Calculated properties

Q: What does r²SCAN molecular dynamics give for one impact of a neutral 25 eV Ar atom on α-quartz SiO₂(0001) (9.7 geminal silanols per nm²) with 6.3 OH per nm² replaced by Cl (normal incidence, impact parameters 1.52 Å to Cl (0.7 Å above the surface) and 1.33 Å to O (2.2 Å below), slab at 0 K, depth measured from the topmost host atom, positive inward) (remark: one trajectory, not a mean)?
A: The projectile KE after 39.4 fs is 14.63 eV, the projectile KE after 46.9 fs is 13.35 eV, the projectile KE after 57.4 fs is 6.15 eV, the projectile KE after 99.4 fs is 0.97 eV, the projectile KE after 259.9 fs is 0.24 eV and the projectile KE after 393.4 fs is 1.59 eV.

Q: What does r²SCAN molecular dynamics give for one impact of a neutral 25 eV C atom on bare monoclinic HfO2(-111) (incident along the normal, on a line that passes 0.80 Å from O 1.2 Å below the top and 1.59 Å from Hf 1.2 Å below the top, slab at 0 K, at the moment of the greatest force on the projectile) (remark: the total energy wasn't well conserved; one trajectory, not a mean)?
A: The kinetic energy of the projectile is 13.36 eV.